Computed values

Task: estimate the rVV10 result for V4ZnAlN2 [P-6m2].
Answer: D(E) averaged from about 0.2 eV below to about 0.2 eV above EF 0.687 states/eV per atom

Q: What does PBEsol give for orthorhombic TiGe [Pnma] (on the lattice of ZrGe)?
A: The D(E) averaged from about 0.2 eV below to about 0.2 eV above EF is 0.444 states/eV per atom.

Task: estimate the HSE03 result for hexagonal YRh [P63/mmc].
Answer: D(E) averaged from about 0.2 eV below to about 0.2 eV above EF 0.413 states/eV per atom and mean magnitude of the group velocity on the Fermi surface 4.324 10⁵ m/s

Task: estimate the HSE03+SOC result for orthorhombic La2InGe [Amm2].
Answer: D(E) averaged from about 0.2 eV below to about 0.2 eV above EF 0.863 states/eV per atom and mean magnitude of the group velocity on the Fermi surface 2.615 10⁵ m/s

Q: What does LDA give for rock-salt hafnium(III) nitride [Fm-3m] (+1.6% uniaxial strain along [111])?
A: The D(E) averaged from about 0.2 eV below to about 0.2 eV above EF is 0.290 states/eV per atom, the mean magnitude of the group velocity on the Fermi surface is 11.14 10⁵ m/s, the strain energy per atom is 2.843 meV atom⁻¹ and the axial stress under uniaxial loading (tensile positive) is 5.221 GPa.

Task: estimate the r²SCAN result for tetragonal YbRu2P2 [I4/mmm] (remark: doubtful).
Answer: D(E) averaged from about 0.2 eV below to about 0.2 eV above EF 0.666 states/eV per atom

Q: What does r²SCAN give for monoclinic In2Te [C2/m] (remark: doubtful)?
A: The D(E) averaged from about 0.2 eV below to about 0.2 eV above EF is 0.350 states/eV per atom.

Q: What does AM05 give for tetragonal Ta4BN [I-4m2]?
A: The D(E) averaged from about 0.2 eV below to about 0.2 eV above EF is 0.686 states/eV per atom.

Q: What does AM05 give for Ti2PdPtZn2In2 [P-4m2]?
A: The D(E) averaged from about 0.2 eV below to about 0.2 eV above EF is 0.527 states/eV per atom.

Task: estimate the PBEsol result for orthorhombic Ti3Au [Cmcm] (on the lattice of Ti3Rh).
Answer: D(E) averaged from about 0.2 eV below to about 0.2 eV above EF 1.215 states/eV per atom

Task: estimate the HSE06 result for fluorite-type cobalt disilicide (+3% biaxial strain in the (110) plane).
Answer: D(E) averaged from about 0.2 eV below to about 0.2 eV above EF 0.275 states/eV per atom and mean magnitude of the group velocity on the Fermi surface 9.086 10⁵ m/s

Q: What does TPSS give for orthorhombic Rh3In4 [Cmmm]?
A: The D(E) averaged from about 0.2 eV below to about 0.2 eV above EF is 0.479 states/eV per atom.

Q: What does HSE06 give for cubic Rh2GaGe [Fm-3m] (on the lattice of Co2GaGe)?
A: The D(E) averaged from about 0.2 eV below to about 0.2 eV above EF is 0.672 states/eV per atom and the mean magnitude of the group velocity on the Fermi surface is 3.319 10⁵ m/s.

Q: What does HISS give for hexagonal titanium monosulphide [P-62m]?
A: The D(E) averaged from about 0.2 eV below to about 0.2 eV above EF is 0.278 states/eV per atom.

Q: What does PBEsol+SOC give for tetragonal NdNiSi3 [I4mm]?
A: The D(E) averaged from about 0.2 eV below to about 0.2 eV above EF is 1.232 states/eV per atom, the maximum local spin moment is 2.958 μ_B and the largest absolute orbital contribution to an atom's magnetic moment is 2.134 μ_B.

Task: estimate the r2SCAN+SOC result for Nb4CN3 [Amm2].
Answer: D(E) averaged from about 0.2 eV below to about 0.2 eV above EF 0.395 states/eV per atom

Task: estimate the PBEsol result for Fe8In [I4/mmm].
Answer: D(E) averaged from about 0.2 eV below to about 0.2 eV above EF 0.952 states/eV per atom, near-EF spin polarization -11.81 %, Voigt–Reuss–Hill shear modulus 79.79 GPa, E_Hill 204.9 GPa, c11 222.8 GPa and c12 138.3 GPa

Task: estimate the r²SCAN result for monoclinic Ta2TiGeSi5 [C2].
Answer: D(E) averaged from about 0.2 eV below to about 0.2 eV above EF 0.232 states/eV per atom

Q: What does HISS give for tetragonal Ti4AuCu [P4/mmm]?
A: The D(E) averaged from about 0.2 eV below to about 0.2 eV above EF is 0.275 states/eV per atom.

Q: What does HISS give for CuTe2 [Pnnm]?
A: The D(E) averaged from about 0.2 eV below to about 0.2 eV above EF is 0.428 states/eV per atom.

Q: What does HSEsol+SOC give for tetragonal BaIn2Ga2 [I4/mmm] (at 4 GPa)?
A: The D(E) averaged from about 0.2 eV below to about 0.2 eV above EF is 0.175 states/eV per atom.

Q: What does PBEsol give for monoclinic Co2NiAl3 [C2/m]?
A: The D(E) averaged from about 0.2 eV below to about 0.2 eV above EF is 0.460 states/eV per atom.

Q: What does PBEsol give for rhombohedral InB4NSb4 [R3m]?
A: The D(E) averaged from about 0.2 eV below to about 0.2 eV above EF is 0.075 states/eV per atom.

Q: What does r²SCAN give for Hf3Pd [P4/mmm]?
A: The D(E) averaged from about 0.2 eV below to about 0.2 eV above EF is 0.903 states/eV per atom, the mean magnitude of the group velocity on the Fermi surface is 3.148 10⁵ m/s, the isotropically averaged Drude plasma energy is 3.921 eV, the in-plane Drude plasma frequency is 4.005 eV, the unscreened plasma frequency along c is 3.746 eV and the direction-averaged resistivity scaling figure of merit (ρ0λ) is 12.68 10⁻¹⁶ Ω m².

Q: What does r²SCAN give for ZnInF6 [R-3]?
A: The D(E) averaged from about 0.2 eV below to about 0.2 eV above EF is 0.856 states/eV per atom.

Q: What does TASK give for monoclinic Sr4CdCuP2As2 [Pm]?
A: The D(E) averaged from about 0.2 eV below to about 0.2 eV above EF is 0.355 states/eV per atom.

Q: What does WC give for ZnLa2N2 [I4/mmm] (on the lattice of MgLa2N2)?
A: The D(E) averaged from about 0.2 eV below to about 0.2 eV above EF is 0.304 states/eV per atom.

Q: What does OFR2 give for tetragonal TiRhAg2 [I4/mmm] (at 1.5 GPa)?
A: The D(E) averaged from about 0.2 eV below to about 0.2 eV above EF is 0.429 states/eV per atom and the mean magnitude of the group velocity on the Fermi surface is 3.947 10⁵ m/s.

Task: estimate the LDA result for hexagonal TaRuCo [P63/mmc] (+3% uniaxial strain along [0001], other dimensions held).
Answer: D(E) averaged from about 0.2 eV below to about 0.2 eV above EF 0.676 states/eV per atom, strain energy per atom 17.05 meV atom⁻¹ and axial stress under uniaxial loading (tensile positive) 13.41 GPa

Task: estimate the HSE06 result for cubic Al4LaY [F-43m].
Answer: D(E) averaged from about 0.2 eV below to about 0.2 eV above EF 0.590 states/eV per atom

Q: What does OFR2 give for cubic Nb3Ru [Fm-3m] (at 5 GPa)?
A: The D(E) averaged from about 0.2 eV below to about 0.2 eV above EF is 0.550 states/eV per atom and the mean magnitude of the group velocity on the Fermi surface is 5.522 10⁵ m/s.

Task: estimate the HSE06 result for rhombohedral LaYBi2 [R-3m].
Answer: D(E) averaged from about 0.2 eV below to about 0.2 eV above EF 0.098 states/eV per atom, Voigt–Reuss–Hill shear modulus 32.01 GPa, E_Hill 80.35 GPa, c11 95.53 GPa, c12 28.55 GPa and c13 40.23 GPa